crystal & space group & system & method & remark & result \\
\hline
BaMgSeSO8 & R3 & - & HSE06 & - & m$_{e}$* 0.63 mₑ \\
A15 Nb$_{3}$Ge & Pm-3n & point defect Li$_{\mathrm{Ge}}$, Li doping level: 6.25% & r2SCAN & doubtful: the average over energy may be far from the value at the Fermi level itself, and can even change the other way & density of electronic states g(E) within roughly 0.4 eV on either side of the Fermi level 1.028 states/eV per atom \\